DFT results

cyclo[C(CH2CH3)CH2CH2CH2CH2]* + * → cyclo[C(CH2CH3)CH2CH2CH2CH]* + H* on NiSi(111) (Ni/Si-terminated) by r2SCAN+rVV10//rev-vdW-DF2 (remark: the same calculation in rev-vdW-DF2 missed its lab check) → barrier height from the adsorbed reactant to the transition state 1.28 eV
CH3C(N)CHO(a) → CH3C(CH)N(a) + O(a) on the Cu(111) facet by r2SCAN+rVV10//rev-vdW-DF2 (remark: the same calculation in rev-vdW-DF2 missed its lab check) → barrier height from the adsorbed reactant to the transition state 1.93 eV
N(CH3)2(ads) → CH3NCH2(ads) + H(ads) on hexagonal MoSi2(10-11) (Si termination) by r2SCAN+rVV10//rev-vdW-DF2 (remark: the same calculation in rev-vdW-DF2 missed its lab check) → barrier height from the adsorbed reactant to the transition state 1.10 eV
elementary step CCC(C)CCHCO* + * → CHCC(C)CC* + CO* on Ru(10-11) by rev-vdW-DF2 (remark: this method missed its lab check) → barrier height from the adsorbed reactant to the transition state 0.67 eV
the reaction AlBrCl3* → AlCl3* + Br* on Al-terminated γ-TiAl(110) by r2SCAN+rVV10//rev-vdW-DF2 (remark: the same calculation in rev-vdW-DF2 missed its lab check; the slab's lower magnetic state isn't used) → barrier height from the adsorbed reactant to the transition state 0.92 eV
the reaction Ti(C6H6)2* → Ti(cyclo[CCHCHCHCHCH])(C6H6)* + H* on Si-terminated C54-TiSi2(111) by r2SCAN+rVV10//rev-vdW-DF2 (remark: the same calculation in rev-vdW-DF2 missed its lab check) → barrier height from the adsorbed reactant to the transition state 0.61 eV, energy of the activated complex relative to the reactant in the gas phase -0.55 eV
CH3NH* -> CH2NH* + H* on δ-Ni2Si(100) with Ni termination, in the b < a < c setting by rev-vdW-DF2 (remark: this method missed its lab check) → barrier height from the adsorbed reactant to the transition state 0.92 eV
reaction SiH4* → SiH3* + H* on Si-terminated CoSi2(111) precovered with 3.6 CO per nm², 1.12 nm² of surface per periodic cell by RPBE//rev-vdW-DF2 (remark: the reactant is unbound in this method, so this means little) → barrier height from the adsorbed reactant to the transition state 0.80 eV